DFT results

Q: What does DFT-HSE06 give for CaScB3O7 [P21] (temperature: 300)?
A: The phonon thermal conductivity in the direction of highest conductivity at room temperature from HSE06 Boltzmann transport calculations is 11.94 W/m·K, the Tr(κL)/3 of the isotope-pure crystal at room temperature from the phonon Boltzmann equation with HSE06 is 11.45 W/m·K, the four-phonon scattering fraction for heat-carrying phonons at room temperature (BTE, HSE06) is 4.4 %, the phonon mean free path at 50% cumulative lattice thermal conductivity at room temperature (BTE, HSE06) is 66.3 nm, the a-axis lattice thermal conductivity at room temperature (BTE, HSE06) is 11.87 W/m·K and the bb component of the lattice thermal conductivity tensor at room temperature (BTE with HSE06 force constants) is 11.47 W/m·K.

Task: estimate the r2SCAN+rVV10 result for Sc2ZrN3 [Immm].
Answer: elastic shear modulus 179 GPa and Young's modulus (Y) 429 GPa

Q: What does DFT-r2SCAN give for MgPd2PtAl2 [Pmc21]?
A: The elastic shear modulus is 43 GPa and the Young's modulus (Y) is 119 GPa.

Task: estimate the Meep, on r2SCAN with the gap of HSE06 result for Pt4SeS3 [P2].
Answer: 193 nm extinction ratio as a wire-grid polarizer 27.8 dB and wire-grid polarizer transmittance at 193 nm 28 %

Task: estimate the strained cells' levels (r2SCAN, without spin-orbit coupling) result for CaAl2Si2-type BaMg2As2 (temperature: 300, bands: hse06, carriers: holes, doping: 19).
Answer: hole deformation potential 2.7 eV

Q: What does r2SCAN+rVV10 give for AlSi8As [R3m]?
A: The elastic shear modulus is 62 GPa and the Young's modulus (Y) is 151 GPa.

Task: estimate the DFT-r2SCAN result for Y2Au6Cd [Fmmm].
Answer: spin polarization of the current (negative for minority spin) 0.00 %, smallest unscreened plasma frequency for any polarisation direction 3.88 eV, maximum plasma frequency over all directions 5.32 eV, ρ × λ 17.4 10⁻¹⁶ Ω m², ρλ along the best axis 13.0 10⁻¹⁶ Ω m² and resistivity scaling figure of merit ρ0 × λ (worst axis) 24.0 10⁻¹⁶ Ω m²

Q: What does DFT-r2SCAN give for Ca3Y2Te2SeS2 [R3m] (wavelength: 633, thickness: 10)?
A: The solar absorptivity of a planar surface is 67 %, the visible light transmittance of a film 10 nm thick is 72 %, the width of the hyperbolic energy window is 0.28 eV and the polarised reflectance contrast ΔR at 633 nm is 23 points.

Task: estimate the DFT-PBEsol result for Y2MnO5 [C2/m].
Answer: max. atomic moment 2.36 μB, saturation magnetic polarisation Js 0.00 T and energy by which FM order is favored over the best competing order -8 meV per magnetic atom

Q: What does r2SCAN, from the Fermi surface give for SnBi3Sb6 [R3m]?
A: The mean intraband plasma frequency is 2.93 eV.

Q: What does DFT-r2SCAN give for a (1 1 0)-oriented Au2InSb surface [Pm]?
A: The γ_surf is 0.43 J m-2.

Task: estimate the DFT-r2SCAN result for PdHfO4 [Imma].
Answer: net magnetization 0.00 μB per atom